Simulation summary

r2SCAN gives La2NiRhO6 in P21/c, #14 (remark: the magnetic order is undecided) a net magnetization of 0.30 μB/atom.
r2SCAN+U gives Li2Co3MnO8 in R-3m a net magnetization of 0.00 μB/atom.
r2SCAN gives MgHfPt2Sb2 in I-42d, #122 a net magnetization of 0.00 μB/atom.
r2SCAN predicts that Rb2CuPdCl5 in P4/mmm, #123 has a net magnetization of 0.00 μB/atom.
r2SCAN gives β-copper(II) pyrophosphate a net magnetization of 0.00 μB/atom.
r2SCAN+U gives Li3Fe2Cr2O8 in C2/m, #12 (remark: the magnetic order is undecided) a net magnetization of 0.00 μB/atom.
r2SCAN gives Mn3FeBeB3 in Pm, #6 a net magnetization of 1.05 μB/atom.
r2SCAN predicts that NaAlTe2 in P-4m2, #115 has a net magnetization of 0.00 μB/atom.
r2SCAN predicts that hexagonal strontium nickelate has a net magnetization of 0.00 μB/atom.
r2SCAN+U gives Cu3MnO4 in C2/m, #12 a net magnetization of 0.00 μB/atom.
r2SCAN predicts that magnesium dihydroxide (Mg(OH)2) in Pmn21, #31 has a net magnetization of 0.00 μB/atom.
r2SCAN predicts that Bi2FeSe4 in C2/m has a net magnetization of 0.00 μB/atom.
r2SCAN predicts that Ir3In2S2 in R-3m, #166 has a net magnetization of 0.00 μB/atom.
PBE0 predicts that BaZn(CO3)2 in R-3c, #167 has a net magnetization of 0.00 μB/atom.
r2SCAN predicts that GdPt4Cd2 in I4/mmm, #139 has a net magnetization of 1.02 μB/atom.
r2SCAN+U gives VB3O6 in P21/m (remark: the magnetic order is undecided) a net magnetization of 0.20 μB/atom.